Crystal & Symmetry & Case & Theory & Density of states within about 0.2 eV of the Fermi energy [states/eV per atom] \\
\hline
V$_{2}$CS(11$\bar{2}$0) surface & R$\bar{3}$m & 9.1-Å-thick slab & DFT-HSE06 & 0.410 \\
Ca2Cu2Sn & C2/c & (010) surface, 11.2 Å film & r2SCAN+rVV10 & 0.351 \\